DFT (r2SCAN) run on Al7BN8 (Cm, #8), Fe_i defect, ordered alloy (remark: a lower state may be missing) finished: number of unpaired electrons (q = +3) = 1, number of unpaired electrons (q = +2) = 4, number of unpaired electrons (q = +1) = 3, number of unpaired electrons (q = 0) = 2, number of unpaired electrons (q = -2) = 2, local magnetic moment on the Fe atom in charge state +3, within its PAW sphere = 0.91 μB